Simulation summary

compound, symmetry, case, functional, remark, result
hexagonal GaN, "P6₃mc, hexagonal", "PKA on the N sublattice, wurtzite phase, primary knock-on atom with 4 Ga nearest neighbors, 192-atom simulation cell, T = 0 K, initial velocity along [-0.37 1 -0.63 0.32], 20° from the vector to a nearest neighbor, aimed 0.7 Å wide of the Ga atom 1.8 Å ahead, one 29.7 eV recoil event", r2SCAN molecular dynamics, may depend on the k-points and the cell's size, potential energy increase ΔU with respect to the ideal lattice after 293.3 fs 17.48 eV; potential energy increase ΔU with respect to the ideal lattice after 438.9 fs 15.05 eV
cubic GaP, "F4̄3m, cubic", "PKA on the P sublattice, primary knock-on atom with 4 bonds to Ga, given 15.7 eV of kinetic energy roughly 3° from [110], 33° from head-on with a bonded neighbor, aimed 0.2 Å wide of the P atom 3.9 Å ahead, one 144-atom simulation at 0 K", r2SCAN molecular dynamics, -, potential energy increase ΔU with respect to the ideal lattice after 437.97 fs 10.22 eV; potential energy increase ΔU with respect to the ideal lattice after 650.37 fs 8.15 eV
HfO₂, -, "PKA on the O sublattice, monoclinic (baddeleyite), β = 99° with a < b < c, 4-coordinated by Hf, N = 192, T = 0 K, recoil roughly 3° off a bond, away from that neighbour, 43° from the direction to a bonded neighbour, 129° from the c axis, 0.9 Å miss distance from the O atom 3.7 Å ahead, one trajectory, recoil energy 35.7 eV", DFT (r2SCAN), not checked against measurements, trajectory maximum of E_pot − E_pot(perfect crystal) 26.00 eV
MoS2, -, "recoiling S atom, 2H polytype, bonded to 3 Mo, 150-atom cell at 0 K, at r2SCAN+rVV10's lattice, kicked about 3° off the line of one of its bonds, away from that neighbour, 98° from pointing at a bonded neighbour, 133° from the c axis, on a line that passes 0.2 Å from the S atom 4.8 Å ahead, one trajectory after a recoil of 9.09 eV", r2SCAN molecular dynamics, -, potential energy increase ΔU with respect to the ideal lattice after 38.71 fs 6.91 eV; potential energy increase ΔU with respect to the ideal lattice after 58.43 fs 8.11 eV; potential energy increase ΔU with respect to the ideal lattice after 90.28 fs 8.14 eV; potential energy increase ΔU with respect to the ideal lattice after 132.75 fs 7.23 eV; potential energy increase ΔU with respect to the ideal lattice after 196.45 fs 7.31 eV; potential energy increase ΔU with respect to the ideal lattice after 297.31 fs 7.47 eV